Calculated properties

formula; symmetry; system; functional; remark; result
N replacing O near the interface of an amorphous SiO2 layer on amorphous InGaZnO4; -; 2.5 Å into the amorphous InGaZnO4 from interface 1, at a site bonded to 1 Ga + 1 In + 1 Zn; TASK; "one site in one model; a metastable level in HSE06; the glass itself may hold the carrier; a nearby site is lower; a lower state of another sort isn't counted; includes a wider rearrangement of the stack; not converged with the cell's size; the same calculation in HSE06 missed its lab check"; transition level above valence band of amorphous InGaZnO4 (+3/+2) 0.75 eV
HCl attack on an Al(OH)2(H2O)-AsH2 cluster representing AlAs with Al–As bond rupture in aqueous medium; -; 3 further explicit waters, etchant at 1 mol/L, its parts already together, direct path with no adduct; ωB97M-V/SMD//B3LYP-D4; "this method missed its lab check; the metal has fewer neighbors than in many solids, so may react far more easily than its film; the metal may hold too few waters; ωB97M-V's barriers on metals are below measured ones"; "Gibbs energy barrier at 25 °C (largest rise from the reactants or any minimum reached first, even off the path) 50.7 kJ/mol; log10 of the Eyring rate per bond in s⁻¹ (25 °C, 1 mol/L of preassociated etchant) 3.9"
amorphous Ga-Zn-O with Ga:Zn = 1:1; -; "O atom (neighbours Ga at 1.79 Å (which has 4 O), Zn at 1.92 Å (4 O), Zn at 2.05 Å (5 O); 2.67 Å from the defect) at interstitial H (charge -1; as H on metal; nearest metals Ga at 1.6 Å, Zn at 1.7 Å, Zn at 2.7 Å, Ga at 2.7 Å and Ga at 3.2 Å)"; r²SCAN; "not checked against measurements; a learned potential made the glass; usually not the lowest form at this charge; includes a lasting rearrangement of the glass; without the cell's charged background, about 0.2 eV higher per unit of positive charge; with the core hole its sign may differ"; "initial-state O 1s binding-energy shift (relative to its element's mean in the defect-free film) -0.72 eV; initial-state O 1s binding-energy shift (relative to the same atom without the defect) -1.35 eV"
wurtzite AlN with Fe on 4.17% of the cation sites; -; stress-free, one quasi-random Al46Fe2N48 cell, uniform polarization reversal through the layered hexagonal structure; HSE06 on r²SCAN+rVV10 geometries; -; calculated band gap (at the transition state) 2.7 eV
perovskite SrZrO3 with 1 Ga substituting for Zr and 1 H interstitial per 8 formula units; -; lowest arrangement found, stress-free, space group P1, pseudocubic axes a ≤ b ≤ c; PBEsol on r²SCAN+rVV10 geometries; not checked against measurements; "mean Born effective charge of H along a 0.85 e; mean Born effective charge of H along b 0.32 e; mean Born effective charge of H along c 0.80 e"
gaseous Mo(NtBu)2(OH)2; -; name: bis(tert-butylimido)dihydroxomolybdenum; G0W0@ωB97X-D3(BJ)//ωB97X-D3(BJ); not checked against measurements; "binding energy of occupied level 7 (counted from the highest, with levels of like energy grouped) 12.2 eV; binding energy of occupied level 8 (counted from the highest, with levels of like energy grouped) 12.4 eV; binding energy of occupied level 9 (counted from the highest, with levels of like energy grouped) 12.7 eV; binding energy of occupied level 10 (counted from the highest, with levels of like energy grouped) 13.0 eV; binding energy of occupied level 11 (counted from the highest, with levels of like energy grouped) 13.2 eV; binding energy of occupied level 12 (counted from the highest, with levels of like energy grouped) 14.0 eV"
gaseous BMe2(CH2Ph); -; name: (benzyl)dimethylborane; r²SCAN-D4//ωB97X-D3(BJ); this method's mean absolute error is over its lab check's limit; vertical ionization energy 8.27 eV
4H-SiC; P63mc; Si on C's site next to vanadium (V, which isn't a vacancy) on Si's site, 4H polytype, charge -1, spin 1, on the quasi-cubic site of C and the quasi-cubic site of Si, about C3v symmetry, nucleus: Si with 3 C at 1.88 to 1.89 Å and 1 Si at 2.17 Å, 3.78 Å from the atom with the most spin, mean of 3 alike; DD-PBE0 on HSE06 geometries; the isotropic part lacks core polarization; "isotropic ²⁹Si hyperfine coupling a -12.3 MHz; axial ²⁹Si hyperfine coupling b (A∥ = a + 2b) -0.88 MHz"
Zn substituting for Al at the Σ3 (111)[1-10] symmetric tilt grain boundary in CsCl-type NiAl; -; one solute atom per 0.57 nm²; RPBE; not checked against measurements; segregation energy from a substitutional site in bulk NiAl (negative if bound) (most stable site) 0.03 eV
Mg at the (20-21)[1-210] symmetric tilt grain boundary in hcp Ru; -; one solute atom per 0.72 nm²; RPBE; only its sign in r2SCAN was checked against measurements; Rice-Wang change in the work of separation per solute atom (negative if embrittling) (solute left where the cleavage finds it) -0.81 eV
otherwise H-passivated (110) surface of Si; -; band of the umbrella of SiH3 bonded to Si (one mode per cell) at the reacting site after the step SiH3CH3(g) → SiH3* + CH3* (at two bonded surface atoms (bare Si and bare Si)), 1.3 nm² cell; GGA-PBEsol; "not checked against measurements; the product may have lower forms; rough, from few k-points"; infrared intensity (per cell, summed over both in-plane directions) 180 km/mol
Nb4N3; I4/mmm, #139; zinc-for-niobium substitution (Zn_Nb), the lowest of the inequivalent sites; optB86b-vdW on r²SCAN geometries; not checked against measurements; solution energy (against bulk Zn and bulk Nb) 2.30 eV
interstitial Ru in amorphous CaMgSi2O6; -; charge 0, mean over cells; DD-PBE0 on r²SCAN geometries; "not checked against measurements; a learned potential made the glass"; barrier to migrate 10 Å from its lowest site 2.47 eV
aqueous conversion of [Ba(NO3)(H2O)8]⁺ (capped square antiprismatic, singlet, ligand bound by 1 O) to [Ba(NO3)(H2O)6]⁺ (dodecahedral, singlet, ligand bound by 2 O); -; "balanced by liquid water; ligand, in any protonation state: nitrate"; LC-ωPBE-D3(BJ)/SMD//B3LYP-D4 with no outer waters; not checked against measurements; standard Gibbs energy change at 25 °C -17.5 kJ/mol
the gas-phase protolysis SiHClF2 + HF → SiHF3 + HCl; -; -; CCSD(T)//ωB97X-D3(BJ); the same calculation in ωB97M-V missed its lab check on activation energies; activation enthalpy at 298 K (from separated reactants, singlet path) 107.1 kJ/mol
a-InGaZnO (In:Ga:Zn = 1:4:1); -; O atom (bonded to 2 In and 2 Zn at 1.96 to 2.26 Å), defect-free, quenched sample 8; LAK on r²SCAN geometries; "such values missed their lab check; a learned potential made the glass; the sign means little, as η is near 1"; quadrupole coupling C_Q of ¹⁷O 1.81 MHz
amorphous Ga-Zn oxide (Ga:Zn = 1:2); -; "O atom (bonded to 1 Ga and 2 Zn; 2.93 Å from the defect) at interstitial H (charge -1; as a hydroxyl; nearest metals Ga at 2.3 Å, Zn at 2.4 Å, Zn at 2.6 Å, Zn at 2.7 Å and Zn at 3.0 Å)"; LAK on r²SCAN geometries; "such values missed their lab check; a learned potential made the glass; metals trap two of the electrons, and in HSE06 such forms are almost never as stable as charge +1; includes a lasting rearrangement of the glass"; quadrupole coupling C_Q of ¹⁷O -3.95 MHz
amorphous In-Ga-Zn oxide (In:Ga:Zn = 1:3:6); -; "O atom (bonded to 4 Zn; 2.59 Å from the defect) at an O vacancy holding one H (charge -1; as H on metal; the missing O was bonded to 1 In, 1 Ga and 2 Zn; nearest metals Zn at 1.9 Å, Zn at 2.0 Å, Ga at 2.0 Å, In at 2.2 Å and Zn at 2.8 Å)"; r²SCAN; "not checked against measurements; a learned potential made the glass; it may ionize in a larger cell; metals trap two of the electrons, and in HSE06 such forms are almost never as stable as charge +1; without the cell's charged background, about 0.2 eV higher per unit of positive charge; with the core hole its sign may differ"; "initial-state O 1s binding-energy shift (relative to its element's mean in the defect-free film) -0.03 eV; initial-state O 1s binding-energy shift (relative to the same atom without the defect) -0.30 eV"
Rh(111) (clean surface); -; "Cu atom (in C5H7CuO2; bonded to 2 O, and to 3 Rh of the surface) of the adsorbed product of the step Cu(acac)2 → Cu(acac)* + acac*, coverage 1.01 per nm²"; r²SCAN+rVV10; the product may have lower forms; "shortest bond length Cu-O 2.01 Å; longest bond length Cu-O 2.02 Å; shortest bond length Cu-Rh (to the surface) 2.47 Å; longest bond length Cu-Rh (to the surface) 2.61 Å; height above the adsorbate-free surface's top heavy atom 2.0 Å"
BaF2(111); -; reaction Ba(py)2* + 2 F* → Ba vacancy + BaF2(py)2(g) (py = pyridine) at a top Ba atom (originally bonded to 7 F), 1.48 nm² cell; HSE06-D3(BJ)//r²SCAN+rVV10; "not checked against measurements; a state may be metastable"; desorption energy of the etch product 5.65 eV
(101) surface of α-cristobalite SiO2 with 4.9 Q³ silanols per nm²; -; "reaction Ge-O-H* + SiCl4 → Ge-O-SiCl3* + HCl (next cycle's ligand exchange; following O-H* + GeCl4 → O-GeCl3* + HCl and then O-GeCl3* + H2O → O-GeCl2(OH)* + HCl and then O-GeCl2(OH)* + H2O → O-GeCl(OH)2* + HCl and then O-GeCl(OH)2* + H2O → O-Ge(OH)3* + HCl; the grafted Ge is bonded to one O of the surface), 1.63 nm² cell"; HSE06-D3(BJ)//r²SCAN+rVV10 with a CCSD(T) cluster correction; not checked against measurements; "adsorption energy before reaction (negative if bound) -0.49 eV; reaction energy (from the separated reactants to the separated products) -0.59 eV; reaction energy (from the separated reactants to the adsorbed products, before desorption) -0.85 eV; desorption energy of the gaseous product 0.27 eV"
Zn at the Σ13 (431)[-111] symmetric tilt grain boundary in bcc Mo; -; substituting for Mo, 3.95 solute atoms per nm²; PBEsol + Landauer transport; "the same calculation in r2SCAN missed its lab check on pure metals' clean boundaries; may not be converged"; "specific resistance added to the clean boundary's 0.16 fΩ m²; specific resistance 0.930 fΩ m²; mean electron reflection probability 53.3 %; Landauer conductance per area 0.5726 ×10¹⁵ S/m²"
Al(CH3)3I* → Al(CH3)2I* + CH3* on D0₂₃ ZrAl3(110) (Al-terminated); -; -; RPBE//rev-vdW-DF2; "this method puts whole depositions too far uphill; an adsorbate has partly split"; reaction energy (each species adsorbed separately) -0.21 eV
monoclinic zirconia; P21/c, #14; germanium–fluorine complex (Ge_Zr–F_O), charge 0, spin 1/2, on the O site with 3 Zr at a mean 2.09 Å, about C1 symmetry, nucleus: Ge with 4 O at 1.83 to 2.23 Å, part of the defect and with the most spin; PBEsol on HSE06 geometries; this charge is never the stable one; "quadrupole coupling eQVzz/h of ⁷³Ge 26.2 MHz; net spin on the atom (in its Voronoi cell) 0.418 electrons"